Mg$_2$HgZnS$_4$ in P3m1, thallium substitutional on mercury ($\mathrm{Tl_{Hg}}$), 1 out of 4
functional: HLE17
remark: doubtful: the moment doesn't fit the electron count, so bands are partly filled on this k-mesh
total spin moment per cell: 0.893 μB
largest atomic spin magnetic moment: 0.202 μB

NbVF6 in Fm-3m, neutral V vacancy, 32-atom cell, from the pure elements
functional: r2SCAN
remark: not the ground state; doubtful: the run may have ended in a false, metastable or unconverged electronic or spin state
formation enthalpy: 1.1 eV

copper(II) niobate(1 0 0) slab in P-1, 3.6 Å thick layer
functional: PBEsol
remark: not the ground state
largest atomic spin magnetic moment: 0.588 μB

Pb$_2$CdSnTe$_4$ in R3m
functional: MACE-MPA-0 (machine-learned potential)
cell volume per atom: 33 Å³/atom

Sc$_4$Pd$_2$Al(0001) slab in R-3m, 7.3 Å thick layer
functional: PBEsol
E$_{vac}$ − E$_F$: 2.7 eV

HfSn$_2$S$_6$ in P-3m1, neutral lithium interstitial defect ($\mathrm{Li_{i}}$), 36-atom cell, μ$_i$ = μ$_i$(pure element)
functional: PET-OMat-S (machine-learned potential)
remark: doubtful: it includes the strain energy of another functional's geometry
formation enthalpy: -1.7 eV

tau-manganese aluminum
functional: r2SCAN
density of states N(E) averaged over approximately E$_F$ ± 0.4 eV: 0.522 states/eV per atom
spin polarization near E$_F$: -40.74 %
largest atomic spin magnetic moment: 2.850 μB
expt.: MnAl (τ, P4/mmm): ordered moment 1.94 μB (for Mn)

Cu7Si in Immm
functional: r2SCAN
density of states N(E) averaged over approximately E$_F$ ± 0.4 eV: 0.266 states/eV per atom

YNi$_2$Cu$_4$ in I4/mmm
functional: MACE-MPA-0 (machine-learned potential)
cell volume per atom: 14 Å³/atom

ferroelectric lithium metaniobate, yttrium substitutional on niobium ($\mathrm{Y_{Nb}}$), 1 out of 8
functional: r2SCAN
total spin moment per cell: 2 μB
largest atomic spin magnetic moment: 0.741 μB

Ga3AlPSb3 in Amm2, Si substituting for Sb (next to 4 Ga), 1 in 12
functional: HSE06
remark: doubtful: it includes the strain energy of another functional's geometry
energy of substitution: 1.0 eV

BaSr$_2$Ca$_3$ in P4/mmm, magnesium substitutional on strontium ($\mathrm{Mg_{Sr}}$), 1 out of 8
functional: PET-OMat-S (machine-learned potential)
energy of substitution: 0.1 eV